Compound; Case; Theory; Remark; Result
amorphous Al2O3 surface at a coverage of 7.2 OH per nm²; Si atom (bonded to O and 3 C) of intact adsorbed SiMe3(OEt), at a coverage of 0.90/nm²; PBEsol ΔSCF on r2SCAN+rVV10 geometries; "not checked against measurements; one small patch, and a learned potential made the glass; the surface is metastable, as it has a lower form"; core-level Si 2p3/2 binding-energy shift (relative to Si bonded to O and 3 C in gaseous SiMe3(OEt)) 0.43 eV
amorphous InGaZnO4 with 6.9 OH per nm²; "Si atom (in C3H9Si; bonded to 3 C, and to O of the surface) of reacted SiMe3Cl (split into C3H9Si (on O) and Cl (on In)), coverage 0.86 per nm²"; PBEsol ΔSCF on r2SCAN+rVV10 geometries; "not checked against measurements; one small patch, and a learned potential made the glass; the surface is metastable, as it has a lower form; other products may be lower"; core-level Si 2p3/2 binding-energy shift (relative to Si bonded to 3 C and Cl in gaseous SiMe3Cl) -0.84 eV
amorphous SiO2 surface at a coverage of 4.1 OH per nm²; "Si atom (in SiH3; bonded to 3 H, and to O of the surface) of the adsorbed product of the step O-H* + Si2H6 → O-SiH3* + SiH4, at a coverage of 0.69/nm²"; PBEsol ΔSCF on r2SCAN+rVV10 geometries; "not checked against measurements; one small patch, and a learned potential made the glass; the surface is metastable, as it has a lower form; the product may have lower forms"; core-level Si 2p3/2 binding-energy shift (relative to Si bonded to 3 H and Si in gaseous Si2H6) 0.64 eV
Ir(111), with a quarter layer of O in fcc hollows (2×2); "Si atom (in ClSi; bonded to Cl, and to O and 2 Ir of the surface) of reacted SiH3Cl (split into ClSi (on Ir and O), 2 × H (on Ir) and OH (with O from the slab, with no bond to the surface)), coverage 0.98 per nm²"; RPBE ΔSCF on r2SCAN+rVV10 geometries; "not checked against measurements; other products may be lower"; core-level Si 2p3/2 binding-energy shift (relative to Si bonded to 3 H and Cl in gaseous SiH3Cl, after adding the adsorbate-free surface's work function) -1.56 eV
Si(100)-p(2×2) (clean, buckled dimers); Si atom (bonded to 3 C and Cl) of intact adsorbed SiMe3Cl, at a coverage of 0.85/nm²; r2SCAN ΔSCF on r2SCAN+rVV10 geometries; "not checked against measurements; at best metastable, as a reacted form is lower; less sure, as electrons probably drifted into a level that the hole pulls down"; "core-level Si 2p3/2 binding-energy shift (relative to Si bonded to 3 C and Cl in gaseous SiMe3Cl) 0.05 eV; final-state (screening) part of the Si 2p3/2 shift (relative to Si bonded to 3 C and Cl in gaseous SiMe3Cl) -1.55 eV"
Ru(0001) (clean surface); "Si atom (in C4H11OSi; bonded to O and 2 C, and to 2 Ru of the surface) of reacted SiMe3(OEt) (split into C4H11OSi (on Ru) and CH3 (on Ru)), at a coverage of 0.99/nm²"; r2SCAN ΔSCF on r2SCAN+rVV10 geometries; "not checked against measurements; other products may be lower"; "core-level Si 2p3/2 binding-energy shift (relative to Si bonded to O and 3 C in gaseous SiMe3(OEt), after adding the adsorbate-free surface's work function) -1.33 eV; initial-state part of the Si 2p3/2 shift (relative to Si bonded to O and 3 C in gaseous SiMe3(OEt), after adding the adsorbate-free surface's work function) 1.42 eV; final-state (screening) part of the Si 2p3/2 shift (relative to Si bonded to O and 3 C in gaseous SiMe3(OEt), after adding the adsorbate-free surface's work function) -2.75 eV"
bare NiAl(110); Si atom (bonded to 2 Cl, and to 2 Ni of the surface) of intact adsorbed SiCl2, coverage 1.08 per nm²; PBEsol ΔSCF on r2SCAN+rVV10 geometries; not checked against measurements; core-level Si 2p3/2 binding-energy shift (relative to Si bonded to 2 Cl in gaseous SiCl2, after adding the adsorbate-free surface's work function) -3.83 eV
W(110) (clean surface); "Si atom (bonded to N and 3 C; one of 2 alike) of intact adsorbed SiMe3(NHSiMe3), at a coverage of 0.88/nm²"; RPBE ΔSCF on r2SCAN+rVV10 geometries; "not checked against measurements; at best metastable, as a reacted form is lower"; core-level Si 2p3/2 binding-energy shift (relative to Si bonded to N and 3 C in gaseous SiMe3(NHSiMe3), after adding the adsorbate-free surface's work function) 0.02 eV
β-Si3N4(0001) surface with 6.0 NH2 and 6.0 NH groups per nm²; "Si atom (in C2H6ClSi; bonded to 2 C and Cl, and to N of the surface) of the adsorbed product of the step N-H* + SiMe3Cl → N-SiMe2Cl* + CH4, at a coverage of 0.67/nm²"; r2SCAN ΔSCF on r2SCAN+rVV10 geometries; "not checked against measurements; the product may have lower forms"; "core-level Si 2p3/2 binding-energy shift (relative to Si bonded to 3 C and Cl in gaseous SiMe3Cl) -1.43 eV; initial-state part of the Si 2p3/2 shift (relative to Si bonded to 3 C and Cl in gaseous SiMe3Cl) -0.41 eV; final-state (screening) part of the Si 2p3/2 shift (relative to Si bonded to 3 C and Cl in gaseous SiMe3Cl) -1.02 eV"
bare (110) face of RuAl; Si atom (bonded to 3 C and Cl) of intact adsorbed SiMe3Cl, at a coverage of 1.00/nm²; r2SCAN ΔSCF on r2SCAN+rVV10 geometries; "not checked against measurements; at best metastable, as a reacted form is lower; the hole is probably overscreened in this small cell"; "core-level Si 2p3/2 binding-energy shift (relative to Si bonded to 3 C and Cl in gaseous SiMe3Cl, after adding the adsorbate-free surface's work function) -0.70 eV; final-state (screening) part of the Si 2p3/2 shift (relative to Si bonded to 3 C and Cl in gaseous SiMe3Cl, after adding the adsorbate-free surface's work function) -1.89 eV"
clean (-111)-oriented monoclinic HfO2 surface; Si atom (bonded to N and 3 C) of intact adsorbed SiMe3(NMe2), at a coverage of 0.76/nm²; PBEsol ΔSCF on r2SCAN+rVV10 geometries; not checked against measurements; core-level Si 2p3/2 binding-energy shift (relative to Si bonded to N and 3 C in gaseous SiMe3(NMe2)) 0.34 eV
Cu(111) (clean surface); "Si atom (in C2H6ClSi; bonded to 2 C and Cl, and to 3 Cu of the surface) of reacted SiMe2Cl2 (split into C2H6ClSi (on Cu) and Cl (on Cu)), at a coverage of 1.14/nm²"; r2SCAN ΔSCF on r2SCAN+rVV10 geometries; "not checked against measurements; other products may be lower"; "core-level Si 2p3/2 binding-energy shift (relative to Si bonded to 2 C and 2 Cl in gaseous SiMe2Cl2, after adding the adsorbate-free surface's work function) -2.87 eV; initial-state part of the Si 2p3/2 shift (relative to Si bonded to 2 C and 2 Cl in gaseous SiMe2Cl2, after adding the adsorbate-free surface's work function) -0.05 eV; final-state (screening) part of the Si 2p3/2 shift (relative to Si bonded to 2 C and 2 Cl in gaseous SiMe2Cl2, after adding the adsorbate-free surface's work function) -2.82 eV"
clean Si-Co-Si trilayer-terminated CoSi2(111); "Si atom (in Cl5Si2; bonded to 3 Cl and Si) of reacted Si2Cl6 (split into Cl5Si2 (on Co) and Cl (on Co and Si)), at a coverage of 0.91/nm²"; PBEsol ΔSCF on r2SCAN+rVV10 geometries; "not checked against measurements; other products may be lower"; core-level Si 2p3/2 binding-energy shift (relative to Si bonded to 3 Cl and Si in gaseous Si2Cl6, after adding the adsorbate-free surface's work function) -2.24 eV